Crystal; Space group; System; Functional; Remark; Result
rhombohedral ordered In0.5Al0.5P0.75As0.25; R3m; (0001) plane strained biaxially by +1.5%; HSE06 hybrid DFT; -; volume 24.1 Å³ per atom
rhombohedral SrAg2PbCl6; R-3; +1.5% uniaxial deformation along [1-100]; DFT-LDA; without LO-TO splitting; highest optical phonon frequency at Γ 249 1/cm
tetragonal LaTiGaGe2; I-4m2; -; SCAN; doubtful: it includes the strain energy of another functional's geometry; formation energy from the elements -0.66 eV per atom
monoclinic PbBrI; P21/m; -; rVV10; -; volume 39.8 Å³ per atom